Simulation summary

MgAl2O4 spinel [Fd-3m], Ga on Al's site by G0W0 from r2SCAN + r2SCAN relaxation energies (remark: a charge may not be stable; the host's gap may be too narrow; not converged with the cell's size; not checked against measurements) => charge-state transition level (0/2-) referenced to the VBM 8.08 eV
polar orthorhombic (Pca21) ZrO2 with Ca on 3.12% of the cation sites and compensating vacancies on 1.56% of the O sites, (001) film at -2% biaxial strain, one quasi-random Zr31CaO63 cell, uniform polarization reversal with oxygen crossing the cation planes, through Pbcm by r2SCAN+rVV10 => anion switching displacement relative to the cations (mean) 0.691 Å, effective charge per anion over the polarisation reversal path -1.94 e
amorphous InGaZnO4 with 6.9 OH per nm², N atom (bonded to 2 C and Si, and to Ga of the surface) of intact adsorbed SiH(NMe2)3, coverage 0.86 per nm² by r2SCAN on r2SCAN+rVV10 geometries (remark: one small patch, and a learned potential made the glass; the surface is metastable, as it has a lower form; at best metastable, as a reacted form is lower) => ground-state q_Bader(N) -1.44 e, Bader charge on N in the core-hole state, including the charge of the hole -1.29 e, ΔN_Bader of the adsorbate (core-hole state minus ground state, overestimates charge transfer) 0.22
gaseous NbO(OH)⁻, anion of: hydroxooxoniobium by ωB97M-V//ωB97X-D3(BJ) (remark: a ground state's spin is unsure) => spin degeneracy of the electronic ground state 4
wurtzite GaN [P6_3mc, No. 186], vacancy-arsenic pair (Va_Ga–As_N), N↑ − N↓ equivalent to 1 μB at q = 0 and 0 μB at q = -1 by r2SCAN (remark: the same atoms are lower as another defect; it has rearranged away from the named sites; one charge is never the lowest (negative U); from an extrapolated curve; such values missed their lab check) => Franck–Condon shift dFC in charge state -1, from the geometry of charge state 0 2.44 eV
Si–O bond cleavage by aqueous HF2⁻ in the low-k organosilicate cluster model Si(CH3)3-OSiH3, 3 additional explicit water molecules, 1 M etchant, associative mechanism by ωB97M-V/SMD//B3LYP-D4 (remark: this method missed its lab check) => ΔE‡_elec(gas) contribution to ΔG‡ (25 °C) -16.0 kJ/mol, continuum solvation contribution to the Gibbs energy of activation at 25 °C 41.9 kJ/mol, zero-point energy contribution to the Gibbs free energy of activation at 25 °C 8.1 kJ/mol, thermal enthalpy component of the free energy barrier at 25 °C 2.9 kJ/mol, contribution of the entropy of activation to ΔG‡ at 25 °C (−TΔS‡) 44.8 kJ/mol
amorphous Si3N4 with 4.3 NH2 and 4.3 NH per nm², reaction N-H* + HfCl4 → N-HfCl3* + HCl at a full inhibitor layer of acetylacetone (enol) (bound by Hacac + NH2* → C5H7O2* + NH3; 3.4 per nm²), 1.16 nm² cell by ωB97M-V//r2SCAN+rVV10 (remark: not checked against measurements; an unconfirmed saddle; its edge-sharing tetrahedra may be unusually reactive; one patch of a glass that a learned potential made; the slab has a lower form) => ETS relative to the separated reactants 1.40 eV, ETS − EIS, with the adsorbed state as initial state (IS) 2.83 eV, change in transition-state energy on inhibition, inhibited minus uninhibited, most favourable site on each surface 2.72 eV
heavily N-doped 4H-SiC (P6_3mc) with 2.08% substitution on the Si sublattice (1.0×10²¹ cm⁻³), periodically repeated neutral dopants, h site coordinated by 4 C, r2SCAN lattice constants of the pristine host, site symmetry 3m, no SOC by LAK on r2SCAN geometries (remark: not checked against measurements; another form is close in energy, and other methods may prefer it; one dopant per cell can't show mixed charge states) => number of free charge carriers in the host bands per impurity atom 0.00
gas-phase reaction Al(N(CH3)2)(C2H5)2 → Al(N(CH3)2)(C2H5) + C2H5 by ωB97M(2)//PBE0-D3(BJ) (remark: not checked against measurements) => ΔH_rxn at 298 K 326.5 kJ/mol
2H-WSe2:Nb (P63/mmc, 12.5% W-site substitution, [Nb] = 2.0×10²¹ cm⁻³), non-SOC calculation, bulk layered phase, ordered array of charge-neutral dopants, undoped lattice constants from r2SCAN+rVV10 by LAK on r2SCAN+rVV10 geometries (remark: not checked against measurements; the sampled k-points may miss some valleys) => EV − EF (undoped host with the same number of holes in jellium) 0.478 eV
the gas-phase reaction SnMe3Br → SnMe2Br + Me by a collision-limit estimate on ωB97M-V//PBE0-D3(BJ) (remark: not checked against measurements) => upper-limit estimate of log10(k∞ / s⁻¹) at T = 200 °C -13.2, upper-limit estimate of log10(k∞ / s⁻¹) at T = 300 °C -7.6, upper-limit estimate of log10(k∞ / s⁻¹) at T = 400 °C -3.7
C-decorated Σ7(321)/[-111] STGB in bcc-Mo, interstitial dopant, areal concentration 1.08×10¹⁸ m⁻² by PBEsol + Landauer transport (remark: the same calculation in r2SCAN missed its lab check on pure metals' clean boundaries; may not be converged) => segregation-induced change in GB specific resistance -0.002 fΩ m², ASR (area-specific resistance) 0.736 fΩ m², R̄ 47.6 %, Landauer conductance divided by cross-sectional area 0.6461 ×10¹⁵ S/m²
the gas-phase dissociative ionization e⁻ + Mo(NtBu)2(OH)2 → Mo(NtBu)2(OH) + OH⁺ + 2 e⁻ by PBE0-D3(BJ)//ωB97X-D3(BJ) (remark: not checked against measurements) => 0 K thermochemical threshold energy 17.25 eV
4-layer stack of InSe in AbbA CaaC AbbA BccB stacking, site letters run upward through the stack, cations lowercase and anions uppercase by r2SCAN+rVV10 (remark: not checked against measurements) => Eb per interface 14.88 meV Å⁻², ΔV (top vacuum − bottom vacuum) -0.7 mV, out-of-plane dipole moment per unit area P_2D (positive upward) -0.006 pC/m
MoSi2 [I4/mmm, No. 139], free-standing (001) slab, 1.17 nm thick,, 9 atomic layers, Si termination top and bottom, bulk-truncated d12(Si–Mo) = 1.29 Å, ordered H adatoms (9.7 nm⁻²) on the top face only, 300 K, I ∥ [110] by PBEsol on rescaled r2SCAN geometries (remark: not checked against measurements) => conductance per unit width in the ballistic limit (Fermi energy shifted by -0.2 eV) 5.29 G₀/nm, conductance per unit width in the ballistic limit (Fermi energy shifted by -0.1 eV) 5.26 G₀/nm, conductance per unit width in the ballistic limit (Fermi energy shifted by +0.1 eV) 5.91 G₀/nm, conductance per unit width in the ballistic limit (Fermi energy shifted by +0.2 eV) 5.67 G₀/nm
transformation of Si(CH3)(NH2)2(NHSiH3) plus HF into SiF(CH3)(NH2)2 plus SiH3(NH2) under aqueous conditions, 1 M undissociated species in pure water, implicit solvent only by ωB97M-V/C-PCM//B3LYP-D4 (remark: checked against only a few measurements) => reaction Gibbs energy ΔrG at 25 °C -87.7 kJ/mol